We ran DFT-r2SCAN on Cs8AuTl6In5 (R-3c) and found that its r2SCAN-calculated ε_inf is 10.07. We ran DFT-r2SCAN on Pb3In4O12 (R3) and found that its r2SCAN-calculated ε_inf is 6.15. We ran DFT-r2SCAN on Ag2SeO3 (P21/c) and found that its r2SCAN-calculated ε_inf is 4.70. We ran DFT-r2SCAN on Mg2NbN3 (Imm2) and found that its r2SCAN-calculated ε_inf is 7.84. When Ga2O3 (I4/m) is calculated with DFT-r2SCAN, the r2SCAN-calculated ε_inf is 3.05. In experiments on Ga2O3 (C2/m), the electronic permittivity is 3.61.